DFT results

According to DFT (PBEsol), a (100)-oriented tetragonal intermetallic YPtGa3 surface (I-4m2, no. 119) (slab thickness = 4.1 Å) has a work function of 4.2 eV.
According to DFT (LDA), Ti substituting for Y (site 2 of 2) in cubic Y2O3 (Ia-3) (1 in 16) (remark: doubtful: it includes the strain energy of another functional's geometry) has a substitution energy of 2.8 eV.
At the EAM (force field) level, cubic intermetallic AgPb (Pm-3m, no. 221) shows a volume of 23 Å³/atom.
At the HSEsol level, bismuth substituting for germanium (site 5 of 5) in monoclinic SiGe5N8 (Pm, no. 6) (sublattice concentration 1/10) shows a calculated gap between filled and empty levels of 0.000 eV.
At the DFT (PBE) level, silicon substituting for nitrogen (site 3 of 4) in monoclinic gallium aluminum nitride Ga3AlN4 (Pm, no. 6) (sublattice concentration 1/16) shows a lattice constant a of 5.307 Å, a lattice constant b of 3.216 Å, a lattice constant c of 5.641 Å, a mean distance from the doped site to its 4 nearest neighbours of 2.271 Å and a change in volume per atom of 4.812 %.
At the DFT (PBE) level, orthorhombic iron cobalt boride Fe3CoB4 (Amm2, no. 38) shows a density of states within about 0.4 eV of the Fermi level of 0.702 states/eV per atom, a spin polarisation near the Fermi level of -42.20 % and a largest spin moment on one atom of 1.170 μB.
According to PET-OMat-S (machine-learned potential), a neutral gallium antisite on the antimony site (site 4 of 5) in rhombohedral indium gallium aluminum antimonide In3GaAlSb5 (R3m, no. 160) (40-atom supercell, elemental reference states) has a formation energy of 1.1 eV.
At the DFT (LDA) level, a (100)-oriented D022 Al3Zr surface (slab thickness = 7.9 Å) shows a density of states within about 0.2 eV of the Fermi level of 0.654 states/eV per atom.
At the DFT (PBEsol) level, a (100)-oriented rutile VO2 surface (P42/mnm, no. 136) (slab thickness = 6.8 Å) shows a density of states within about 0.2 eV of the Fermi level of 0.427 states/eV per atom, a spin polarisation near the Fermi level of 76.77 % and a largest spin moment on one atom of 1.057 μB.
According to DFT (LDA), Br substituting for Cl in alpha-BeCl2 (Ibam) (1 in 20) (remark: doubtful: it includes the strain energy of another functional's geometry) has a substitution energy of 0.5 eV.
According to DFT (PBEsol), Cl substituting for Se in a sheet of WMoS2Se2 (under +2.25% of biaxial strain in its plane, 25% Cl) has a height between the outermost atoms of 3.264 Å, a mean distance from the doped site to its 3 nearest neighbours of 2.495 Å and a change in area per atom of 0.000 %.
According to DFT (LDA), tellurium substituting for selenium (site 2 of 4) in triclinic rubidium potassium selenide RbKSe3 (P1, no. 1) (sublattice concentration 1/18) (remark: doubtful: it includes the strain energy of another functional's geometry) has a substitution energy of 0.4 eV.